DFT results

Within r2SCAN+SOC, Au substituting for Ag (5-fold site) in La2Ag3InAl4 in P-4m2 (1 in 12) is found to have a density of states within about 0.4 eV of the Fermi energy of 0.423 states/eV per atom.